DFT results

fluorinated (10-10)-oriented wurtzite ZnO, fluorine areal density 11.9×10¹⁴ cm⁻², ligand transfer F* + GeCl4 → Cl* + GeFCl3, which hands Cl to a top Zn atom (originally bonded to 4 F and 1 O), 1.34 nm² cell / r²SCAN+rVV10 (remark: the surface is metastable, as it has a lower form) / Cl-Zn distance at the transition state (a bond that the reaction forms) 2.47 Å / Ge-F distance at the transition state (a bond that the reaction forms) 2.09 Å / Ge-Cl distance at the transition state (a bond that the reaction breaks) 2.26 Å / F-Zn distance at the transition state (a bond that the reaction breaks) 2.55 Å / lower bound on the transition state's imaginary frequency 37 cm-1
(110)-oriented ZnF<sub>2</sub> surface, ligand transfer F* + AlCl(CH3)2 → Cl* + AlF(CH3)2, which hands Cl to a top Zn atom (originally bonded to 5 F), 1.65 nm² cell / r²SCAN+rVV10 / Cl-Zn distance at the transition state (a bond that the reaction forms) 2.24 Å / Al-F distance at the transition state (a bond that the reaction forms) 1.91 Å / Al-Cl distance at the transition state (a bond that the reaction breaks) 3.26 Å / F-Zn distance at the transition state (a bond that the reaction breaks) 2.18 Å / lower bound on the transition state's imaginary frequency 76 cm-1